First-principles data

* RbLiWO$_4$ [I-4], uniaxial strain ∥ [001]: -3.6%: HSE06+BSE binding energy of the lowest direct exciton 2.730 eV, energy of the lowest bright exciton 4.041 eV, refractive index at 589 nm with excitons 1.703
* 1:2 ordered perovskite Ba$_3$CaTa$_2$O$_9$, +3% shear, axes [1-100] and [11-20]: HSE06+BSE binding energy of the lowest direct exciton 0.633 eV, refractive index at 589 nm with excitons 2.185
* BaBi$_2$O$_4$ [R-3m]: G0W0+BSE binding energy of the lowest direct exciton 0.584 eV, energy of the lowest bright exciton 3.130 eV, refractive index at 589 nm with excitons 2.414
* CsRbCaI$_4$ [I4mm]: HSE06+BSE binding energy of the lowest direct exciton 0.780 eV, refractive index at 589 nm with excitons 2.004
* Rb$_2$AsOF$_5$ [I4mm], +0.5% isotropic strain within the (110) plane: HSE06+BSE binding energy of the lowest direct exciton 2.934 eV
* K2S2O5 [P21/m], -1.5% biaxial strain in the (001) plane: HSE06+BSE binding energy of the lowest direct exciton 2.087 eV, energy of the lowest bright exciton 2.896 eV, refractive index at 589 nm with excitons 1.726
* KSc$_2$NbO$_6$ [R3], constrained to the KLu$_2$NbO$_6$ lattice: HSE06+BSE binding energy of the lowest direct exciton 0.896 eV, energy of the lowest bright exciton 4.276 eV, refractive index at 589 nm with excitons 2.183
* SrSnF$_6$ [Fm-3m]: HSE06+BSE binding energy of the lowest direct exciton 3.316 eV, energy of the lowest bright exciton 5.467 eV, refractive index at 589 nm with excitons 1.421